## tetragonal LaInO(113) slab in P4/nmm
r2SCAN meta-GGA results
work function: 2.51 eV

## monoclinic Zr₂FeNi₆(20-1) slab in C2/m
r2SCAN meta-GGA results
work function: 4.13 eV

## tetragonal Mn₃FeAl₄(103) slab in P4/mmm
r2SCAN meta-GGA results
work function: 4.46 eV

## Ca3ZnAl in Cmcm, (102) surface
r2SCAN+rVV10 results
work function: 2.89 eV

## Ta2Mo in I4/mmm, (102) surface
r2SCAN meta-GGA results
work function: 4.34 eV

## Rb3In2As2 in Immm, (017) surface
r2SCAN+rVV10 results
work function: 2.52 eV

## orthorhombic Pd₃Te₂(100) slab in Cmcm
r2SCAN meta-GGA results
work function: 4.71 eV

## orthorhombic ThRu₂Al₁₀(010) slab in Cmcm
r2SCAN meta-GGA results
work function: 4.49 eV

## tetragonal ThAgSn₂(112) slab in I4/mmm
r2SCAN meta-GGA results
work function: 3.91 eV

## FeCoP in Pnma, (112) surface
r2SCAN meta-GGA results
work function: 4.61 eV

## hexagonal LuCo₃Be₂(11-21) slab in P6/mmm
r2SCAN meta-GGA results
work function: 4.14 eV

## orthorhombic Ho₂Pt₂Cd₃(131) slab in Cmmm
r2SCAN meta-GGA results
work function: 3.66 eV

## tetragonal Tc₈Rh(301) slab in I4/mmm
r2SCAN meta-GGA results
work function: 4.80 eV

## NdCrB4 in Pbam, (041) surface
r2SCAN meta-GGA results
work function: 3.69 eV

## Zr2RhAl3 in R-3m, (11-23) surface
r2SCAN meta-GGA results
work function: 4.05 eV

## orthorhombic ScNiP(112) slab in Pnma, non-spin-polarized
r2SCAN meta-GGA results
work function: 3.86 eV

## rhombohedral In₃Te(10-17) slab in R-3m
r2SCAN+rVV10 results
work function: 4.04 eV

## orthorhombic MnCoB(100) slab in Fmmm
r2SCAN meta-GGA results
work function: 4.98 eV

## orthorhombic Ni₄Sn(011) slab in Imma
r2SCAN meta-GGA results
work function: 4.48 eV

## trigonal Mg₂In₂TeS₄(0001) slab in P-3m1
r2SCAN+rVV10 results
work function: 4.19 eV

## Ti2WB2 in P4/mbm, (111) surface
r2SCAN meta-GGA results
work function: 4.43 eV

## tetragonal SrZnBi₂(101) slab in I4/mmm
DFT (PBEsol) results
work function: 3.77 eV

## tetragonal NaHg₂In₂(103) slab in I4/mmm
r2SCAN meta-GGA results
work function: 3.72 eV

## monoclinic NaHf₃S₆(001) slab in C2/m
r2SCAN+rVV10 results
work function: 2.75 eV